DFT results

amorphous HfO2 surface with 6.7 OH per square nanometre, recoil ejection of Hf from the surface, kick along the outward normal to the Hf atom, which has 7 Hf-O bonds to the surface and lies 4.27 Å below the highest atom, 1.19 nm² cell at 0 K, one trajectory after a recoil of 27.55 eV, the departing fragment being the kicked atoms with any ligands that hung on them, less any that have broken away by r²SCAN molecular dynamics (remark: a learned potential made the glass) -> rise of the departing fragment (at 221.8 fs) 6.53 Å, rise of the departing fragment (at 248.8 fs) 7.02 Å